DFT results

DFT (LDA) gives Hf2PbN in P6_3/mmc, #194 an enthalpy of formation of -1.17 eV atom⁻¹.

DFT-r2SCAN gives Ga2Te2S in Cc an electron effective mass m* of 0.42 m₀.